- amorphous In-Ga-Zn oxide (In:Ga:Zn = 3:1:1), In atom (bonded to 6 O at 2.06 to 2.45 Å), defect-free, quenched sample 1: HSE06 on r2SCAN geometries (remark: such values missed their lab check, which had only other elements; a learned potential made the glass) quadrupole coupling C_Q of ¹¹⁵In 67 MHz
- InGaZnO4 (amorphous, low density, 4.75 g/cm³), In atom (bonded to 5 O; 2.52 Å from the defect) at an O vacancy holding two H (charge 0; as two H on metals; the missing O was bonded to 1 In and 3 Zn; nearest metals Zn at 1.9 Å, In at 2.0 Å, Zn at 2.1 Å, Zn at 2.9 Å and Zn at 3.1 Å): r²SCAN (remark: such values missed their lab check, which had only other elements; a learned potential made the glass) quadrupole coupling C_Q of ¹¹⁵In -95 MHz, field-gradient asymmetry η 0.71
- In2O3 in the amorphous phase, In atom (bonded to 5 O; 2.85 Å from the defect) at interstitial H (charge +1; as a hydroxyl; nearest metals In at 2.6 Å, In at 2.6 Å, In at 2.9 Å, In at 3.0 Å and In at 3.2 Å): LAK on r2SCAN geometries (remark: such values missed their lab check, which had only other elements; a learned potential made the glass) quadrupole coupling C_Q of ¹¹⁵In -245 MHz
- amorphous indium-zinc oxide (5:1 In:Zn), In atom (bonded to 6 O; 2.58 Å from the defect) at interstitial H (charge -1; as a hydroxyl; nearest metals In at 2.6 Å, In at 2.7 Å, In at 2.8 Å, In at 2.9 Å and In at 2.9 Å): r²SCAN (remark: such values missed their lab check, which had only other elements; a learned potential made the glass; it may ionize in a larger cell; metals trap two of the electrons, and in HSE06 such forms are almost never as stable as charge +1; includes a lasting rearrangement of the glass) quadrupole coupling C_Q of ¹¹⁵In -158 MHz, field-gradient asymmetry η 0.81
- amorphous multicomponent oxide with In, Ga and Zn cations in a mole ratio of 4:2:3, In atom (bonded to 5 O; 3.83 Å from the defect) at an O vacancy holding one H (charge +1; as H on metal; the missing O was bonded to 3 In; nearest metals In at 2.0 Å, In at 2.5 Å, Zn at 2.8 Å, In at 2.9 Å and In at 3.3 Å): HSE06 on r2SCAN geometries (remark: such values missed their lab check, which had only other elements; a learned potential made the glass) quadrupole coupling C_Q of ¹¹⁵In 373 MHz
- amorphous In-Ga-Zn oxide (In:Ga:Zn = 2:1:1), In atom (neighbours O at 2.12, 2.18, 2.21 and 2.31 Å; H at 1.74 Å; nearest metal Ga at 3.02 Å; 1.74 Å from the defect) at an O vacancy holding one H (charge -1; as H on metal; the missing O was bonded to 2 In and 1 Ga; nearest metals Ga at 1.5 Å, In at 1.7 Å, In at 2.3 Å, Ga at 3.8 Å and In at 3.9 Å): r²SCAN (remark: such values missed their lab check, which had only other elements; a learned potential made the glass; metals trap two of the electrons, and in HSE06 such forms are almost never as stable as charge +1) quadrupole coupling C_Q of ¹¹⁵In -398 MHz, field-gradient asymmetry η 0.32
- amorphous multicomponent oxide with In, Ga and Zn cations in a mole ratio of 1:2:1, In atom (with a share of the trapped electrons; neighbours O at 2.07, 2.15, 2.41 and 2.58 Å; nearest metal Ga at 2.64 Å; 1.35 Å from the defect) at an O vacancy (charge 0; the missing O was bonded to 3 In and 1 Ga; nearest metals In at 1.3 Å, Ga at 2.0 Å, In at 2.4 Å, In at 2.5 Å and Zn at 3.1 Å): LAK on r2SCAN geometries (remark: such values missed their lab check, which had only other elements; a learned potential made the glass) quadrupole coupling C_Q of ¹¹⁵In -369 MHz, field-gradient asymmetry η 0.73
- amorphous multicomponent oxide with In, Ga and Zn cations in a mole ratio of 5:1:3, In atom (bonded to 5 O at 2.04 to 2.16 Å), non-defective cell, melt-quench realization 2: LAK on r2SCAN geometries (remark: such values missed their lab check, which had only other elements; a learned potential made the glass) quadrupole coupling C_Q of ¹¹⁵In 127 MHz
- amorphous multicomponent oxide with In, Ga and Zn cations in a mole ratio of 2:1:3, In atom (bonded to 6 O at 2.12 to 2.51 Å), non-defective cell, melt-quench realization 2: HSE06 on r2SCAN geometries (remark: such values missed their lab check, which had only other elements; a learned potential made the glass) quadrupole coupling C_Q of ¹¹⁵In 223 MHz
- amorphous multicomponent oxide with In, Ga and Zn cations in a mole ratio of 5:1:6, In atom (with a share of the trapped electrons; neighbours O at 2.17, 2.18, 2.21 and 2.52 Å; nearest metal Zn at 2.73 Å; 3.26 Å from the defect) at interstitial H (charge -1; as a hydroxyl; nearest metals Zn at 2.3 Å, In at 2.6 Å, In at 2.8 Å, Zn at 2.9 Å and In at 2.9 Å): r²SCAN (remark: such values missed their lab check, which had only other elements; a learned potential made the glass; it may ionize in a larger cell; metals trap two of the electrons, and in HSE06 such forms are almost never as stable as charge +1) quadrupole coupling C_Q of ¹¹⁵In -316 MHz, field-gradient asymmetry η 0.20
- amorphous multicomponent oxide with In, Ga and Zn cations in a mole ratio of 2:1:2, In atom (bonded to 6 O at 2.07 to 2.64 Å), non-defective cell, melt-quench realization 4: r²SCAN (remark: such values missed their lab check, which had only other elements; a learned potential made the glass) quadrupole coupling C_Q of ¹¹⁵In 156 MHz, field-gradient asymmetry η 0.66
- amorphous multicomponent oxide with In, Ga and Zn cations in a mole ratio of 10:1:1, In atom (bonded to 5 O; 3.62 Å from the defect) at an O vacancy holding one H (charge -1; as H on metal; the missing O was bonded to 2 In and 1 Ga; nearest metals Ga at 2.0 Å, In at 2.7 Å, In at 3.0 Å, In at 3.1 Å and In at 3.4 Å): HSE06 on r2SCAN geometries (remark: such values missed their lab check, which had only other elements; a learned potential made the glass; it may ionize in a larger cell; metals trap two of the electrons, and in HSE06 such forms are almost never as stable as charge +1; includes a lasting rearrangement of the glass) quadrupole coupling C_Q of ¹¹⁵In 165 MHz
- amorphous multicomponent oxide with In, Ga and Zn cations in a mole ratio of 1:1:2, In atom (bonded to 5 O at 2.04 to 2.25 Å), non-defective cell, melt-quench realization 1: HSE06 on r2SCAN geometries (remark: such values missed their lab check, which had only other elements; a learned potential made the glass; the sign means little, as η is near 1) quadrupole coupling C_Q of ¹¹⁵In -187 MHz
- amorphous In-Ga-Zn oxide (In:Ga:Zn = 2:2:1), In atom (bonded to 5 O; 3.23 Å from the defect) at interstitial H (charge -1; as a hydroxyl; nearest metals In at 2.6 Å, In at 2.6 Å, In at 2.8 Å, Zn at 3.1 Å and In at 3.2 Å): r²SCAN (remark: such values missed their lab check, which had only other elements; a learned potential made the glass; metals trap two of the electrons, and in HSE06 such forms are almost never as stable as charge +1; includes a lasting rearrangement of the glass) quadrupole coupling C_Q of ¹¹⁵In -209 MHz, field-gradient asymmetry η 0.38
- amorphous In-Ga-Zn oxide (In:Ga:Zn = 1:3:2), In atom (with a share of the trapped electrons; neighbours O at 2.20, 2.30 and 2.45 Å; nearest metal Ga at 3.03 Å; 2.65 Å from the defect) at interstitial H (charge -1; as a hydroxyl; nearest metals Zn at 2.4 Å, In at 2.7 Å, In at 2.8 Å, Ga at 2.8 Å and Ga at 3.0 Å): LAK on r2SCAN geometries (remark: such values missed their lab check, which had only other elements; a learned potential made the glass; it may ionize in a larger cell; metals trap two of the electrons, and in HSE06 such forms are almost never as stable as charge +1) quadrupole coupling C_Q of ¹¹⁵In -257 MHz, field-gradient asymmetry η 0.78
- amorphous multicomponent oxide with In, Ga and Zn cations in a mole ratio of 3:1:2, In atom (bonded to 5 O at 2.09 to 2.28 Å), non-defective cell, melt-quench realization 6: LAK on r2SCAN geometries (remark: such values missed their lab check, which had only other elements; a learned potential made the glass) quadrupole coupling C_Q of ¹¹⁵In 356 MHz